Simulation summary

DFT (r2SCAN) gives the (110) surface of TiW3 in P4/mmm, No. 123 (outermost layer half a layer of W, subsurface TiW) a work function Φ of 3.8 eV.

DFT (r2SCAN) predicts that the (110) surface of C15 ZrZn2 in Fd-3m (ending in ZrZn over Zn) has a work function Φ of 3.8 eV.

DFT (r2SCAN) predicts that the (101) surface of CaFe2Si2 in I4/mmm, No. 139 (outermost layer Fe, subsurface Si) has a work function Φ of 4.3 eV.

DFT (r2SCAN) predicts that the (110) surface of AuCaPt4 in F-43m, No. 216 (outermost layer CaPt2Au, subsurface 2 Pt) has a work function Φ of 4.2 eV.

DFT (r2SCAN) gives the (10-10) surface of ScIr3B2 in P6/mmm (ending in ScIr over B) a work function Φ of 5.0 eV.

DFT (r2SCAN) predicts that the (001) surface of Ir2LaPSn in P4/nmm, No. 129 (outermost layer half a layer of La, subsurface Ir) has a work function Φ of 2.4 eV.

r²SCAN+rVV10 gives the (101) surface of In2SSe2 in I41md, No. 109 (outermost layer half a layer of In, subsurface 3 Se) a work function Φ of 4.5 eV.

DFT (r2SCAN) gives the (110) surface of C6Mn23 in Fm-3m, No. 225 (outermost layer 5 Mn, subsurface 2 C) a work function Φ of 3.7 eV.

DFT (r2SCAN) predicts that the (10-10) surface of BiO6SrTa in P-31c, No. 163 (outermost layer Bi (out of BiTa), subsurface half a layer of O, half a layer of O, Ta (out of BiTa) and Sr2O4) has a work function Φ of 6.2 eV.

DFT (r2SCAN) predicts that the (20-1) surface of Al3CuY3 in C2/m, No. 12 (outermost layer Y, subsurface Y and Y) has a work function Φ of 3.1 eV.

DFT (r2SCAN) predicts that the (10-11) surface of Ca2LaAg2Al7 in R-3m (ending in Ca over Al) has a work function Φ of 3.0 eV.

DFT (r2SCAN) gives the (010) surface of Ge2Sc in Cmcm, No. 63 (outermost layer 2 Ge, subsurface Sc) a work function Φ of 5.1 eV.

DFT (r2SCAN) gives the (021) surface of Sc2Zn3 in Cmcm, No. 63 (outermost layer ScZn, subsurface Zn) a work function Φ of 3.5 eV.

DFT (r2SCAN) predicts that the (0001) surface of Mn3NbO24P6 in R3, No. 146 (outermost layer Mn, subsurface 3 O, 3 O, 3 P, 3 O and Nb) has a work function Φ of 7.3 eV.

DFT (r2SCAN) gives the (110) surface of AuLa in Cmcm, No. 63 (outermost layer La, subsurface Au) a work function Φ of 2.4 eV.

DFT (r2SCAN) predicts that the (211) surface of Mg4N12P6Se in I-43m, No. 217 (outermost layer half a layer of N, subsurface 2 P) has a work function Φ of 6.3 eV.

DFT (r2SCAN) gives the (01-12) surface of As2Cu4K in R-3m, No. 166 (outermost layer half a layer of K, subsurface Cu) a work function Φ of 3.1 eV.

DFT (r2SCAN) gives the (100) surface of Au5GaMg in P4/mmm, No. 123 (outermost layer MgAu2, subsurface Au3Ga) a work function Φ of 4.5 eV.

r²SCAN+rVV10 gives the (110) surface of CaPSn in P4/nmm, No. 129 (outermost layer CaPSn, subsurface CaPSn) a work function Φ of 3.9 eV.

DFT (r2SCAN) predicts that the (131) surface of ZrGa2-type Al2Ti (outermost layer Al2Ti, subsurface Al2Ti) has a work function Φ of 4.5 eV.

DFT (r2SCAN) predicts that the (110) surface of La2NiRh2 in Cmce (ending in LaRh over LaRh) has a work function Φ of 2.8 eV.

DFT (r2SCAN) gives the (001) surface of BiO2Tb2 in I4/mmm, No. 139 (outermost layer half a layer of Bi, subsurface Tb) a work function Φ of 5.3 eV.

DFT (r2SCAN) gives the (001) surface of Ca2CuGe2 in C2/m (ending in Ca over Cu) a work function Φ of 2.6 eV.

DFT (r2SCAN) predicts that the (0001) surface of WC-type BRu (outermost layer Ru, subsurface B) has a work function Φ of 4.2 eV.